Calculated properties

Q: What does SevenNet-l3i5 (machine-learned potential) give for Zn5CdSe4S2 [P31m]?
A: The shear modulus (Hill average) is 21.34 GPa, the Young's modulus (Hill average) is 57.08 GPa, the elastic constant C11 is 87.91 GPa, the elastic constant C12 is 48.34 GPa, the elastic constant C13 is 37.31 GPa and the elastic constant C33 is 105.0 GPa.

Q: What does HSE06 give for the As_Ga× defect (site 4 of 4) in Ga4In3P6As [Cm] (28-atom supercell, referenced to the pure elements) (remark: doubtful: it includes the strain energy of another functional's geometry)?
A: The formation energy is 2.78 eV.

Task: estimate the HSEsol result for Zr2AgAuZn4 [Amm2].
Answer: calculated band gap 0.00 eV

Task: estimate the r²SCAN+SOC result for the Sr-Ir-Zn compound Sr2IrZn [R3m].
Answer: calculated band gap 0.00 eV

Q: What does HSE06 give for the (001) surface plane of Mg-Sc-Ni compound MgScNi [Cmcm] (9.4 Å thick layer) (remark: doubtful: it includes the strain energy of another functional's geometry)?
A: The surface energy is 1.31 J/m².

Task: estimate the AM05 result for the Sn_Ge× defect in SnGe2N4 [I-42d] (28-atom supercell, referenced to the pure elements) (remark: doubtful: it includes the strain energy of another functional's geometry).
Answer: formation energy 0.92 eV

Q: What does HSE06 give for the Al_In defect in Sr-Mg-In compound SrMg5In2 [Immm] (1-in-6 replacement)?
A: The density of states within about 0.4 eV of the Fermi level is 0.328 states/eV per atom.

Q: What does r²SCAN give for the W-Ru-Ni compound WRuNi2 [P4/mmm]?
A: The lattice constant a is 3.633 Å, the lattice constant c is 3.783 Å, the density is 13.38 g/cm³, the mean distance to the nearest neighbour is 2.569 Å and the mean distance from Ni to its 12 nearest neighbours is 2.605 Å.

Task: estimate the MACE-MPA-0 (machine-learned potential) result for the V_Ti× defect (site 3 of 3) in Ti3S5Te [P3m1] (36-atom supercell, referenced to the pure elements) (remark: doubtful: it includes the strain energy of another functional's geometry).
Answer: formation energy 3.55 eV

Q: What does PET-MAD-S 1.6 (machine-learned potential) give for ordered InAs0.5Sb0.5 [P-4m2]?
A: The highest zone-centre vibration of the computed cell is 198.0 cm⁻¹.

Task: estimate the HSE06@PBE result for a MoNaO3F(010) slab [P2_1/m] (7.4 Å thick layer).
Answer: electron affinity 4.21 eV

Q: What does r²SCAN give for the (110) surface of MgCo5Ga4 [P4/mmm] (4.1 Å film) (remark: doubtful)?
A: The surface energy is 1.19 J/m².

Task: estimate the MACE-MPA-0 (machine-learned potential) result for a double perovskite IrLa2MgO6(010) slab (11.2 Å thick layer).
Answer: surface energy 1.12 J/m²

Task: estimate the r²SCAN result for the Cu_Al× defect (next to 6 Al and 4 Cu) in Zr-Cu-Al compound ZrCu5Al7 [C2] (26-atom supercell, referenced to the pure elements).
Answer: formation energy -0.42 eV

Q: What does r²SCAN give for the Cu_Au defect (5-fold site) in yttrium gold aluminum silicide YAu2Al4Si [P4/nmm] (1-in-8 replacement)?
A: The lattice constant a is 5.922 Å, the lattice constant c is 8.315 Å, the mean distance from the doped site to its 5 nearest neighbours is 2.445 Å and the change in volume per atom is -1.074 %.

Task: estimate the HSE06 result for pyrite-type palladium dinitride [Pa-3] (remark: doubtful).
Answer: calculated band gap 0.63 eV

Q: What does PBE0 give for the yttrium silver palladium oxide YAgPd6O8 [Pm-3]?
A: The calculated widest gap near the Fermi level is 1.254 eV and the calculated gap between filled and empty levels is 1.254 eV.

Q: What does HSE06 give for a neutral Al-on-Zn antisite in Ba4ZnAl [P4/mmm] (24-atom cell)?
A: The density of states within about 0.4 eV of the Fermi level is 0.739 states/eV per atom.

Q: What does HSE06 give for V substituting for Ni in Ni3In [P63/mmc] (1 in 18) (remark: doubtful: the cell isn't fully relaxed)?
A: The substitution energy is -0.64 eV.

Task: estimate the HSE06 result for In3As2Sb [Pmm2] (remark: doubtful: the k-mesh, or the interpolation on it, may be too coarse).
Answer: calculated widest gap near the Fermi level 0.268 eV and calculated gap between filled and empty levels 0.268 eV

Q: What does r²SCAN give for Ge substituting for Bi in Ni5GaBi [P4/mmm] (1 in 4)?
A: The density of states within about 0.4 eV of the Fermi level is 0.694 states/eV per atom.

Q: What does r²SCAN give for the V_Ga× defect (site 3 of 3) in indium gallium aluminum arsenide InGa2AlAs4 [Pmm2] (32-atom host supercell)?
A: The mean outward shift of the defect site's first shell of neighbours is -0.140 Å and the largest shift of a host atom is 0.246 Å.

Measurements on Ga (Cmce) find a work function of 4.11 eV (photoelectric threshold).
Task: estimate the HSE12s result for a body-centered tetragonal elemental gallium(110) slab (9.9 Å thick layer).
Answer: work function 4.30 eV

Task: estimate the r²SCAN result for Ti substituting for Sr in scheelite-type SrMoO4 [I41/a] (1 in 8).
Answer: net spin moment of the cell 2 μB and largest spin moment on one atom 1.339 μB

Q: What does MS-PBEl give for a neutral Si vacancy in ZrNiSi [Pnma] (24-atom cell, from the pure elements) (remark: doubtful: it includes the strain energy of another functional's geometry)?
A: The formation energy is 3.55 eV.

Q: What does r²SCAN give for the V_Hf× defect in hafnium chromium aluminum carbide HfCrAlC [P-6m2] (32-atom host supercell)?
A: The density of states within about 0.4 eV of the Fermi level is 0.471 states/eV per atom, the spin polarisation near the Fermi level is 14.10 %, the net spin moment of the cell is 14.1 μB and the largest spin moment on one atom is 2.108 μB.

Q: What does SOGGA give for the barium nickel oxide Ba6Ni5O15 [R32] (remark: doubtful)?
A: The calculated widest gap near the Fermi level is 0.340 eV.

Q: What does PBEsol give for the (10-10) surface of Mn2Rh3Sb [P-3m1] (3.8 Å film)?
A: The magnetic moment is 1.50 μB per atom.

Task: estimate the r²SCAN+D3(BJ) result for a nanosheet of TiSTe [R-3m] (2L).
Answer: cleavage energy 0.43 J/m²

Task: estimate the HSE06 result for AgScSrSSe2 [Cmcm].
Answer: calculated widest gap near the Fermi level 1.909 eV and calculated gap between filled and empty levels 1.909 eV

Task: estimate the PBEsol result for Nb substituting for Ta in Ta2RhC [R-3m] (1 in 14).
Answer: substitution energy 0.14 eV

Task: estimate the HSEsol result for the Ca_La× defect in Ba-Ca-La-Ag compound BaCa2LaAg4 [R-3m] (32-atom host supercell).
Answer: density of states within about 0.4 eV of the Fermi level 0.592 states/eV per atom